Calculations on ordered GaSb0.75P0.25 [P-43m] with GGA-PBEsol yield a density of states within about 0.2 eV of the Fermi level of 0.020 states/eV per atom, a shear modulus (Hill average) of 34.12 GPa, a Young's modulus (Hill average) of 85.48 GPa, an elastic constant C11 of 90.39 GPa, an elastic constant C12 of 41.16 GPa and an elastic constant C44 of 42.47 GPa. With PW91, we obtain for Ru2B3 (ruthenium boride) [P6_3/mmc] a density of states within about 0.2 eV of the Fermi level of 0.199 states/eV per atom. With GGA-PBE, we obtain for Cd2ZnSe2Te [Immm] a density of states within about 0.2 eV of the Fermi level of 0.229 states/eV per atom. With GGA-PBEsol, we obtain for intermetallic TiMo5 [P4/mmm] (+2% uniaxial strain along [100]) (remark: doubtful: the k-mesh, or the interpolation on it, may be too coarse) a density of states within about 0.2 eV of the Fermi level of 0.557 states/eV per atom.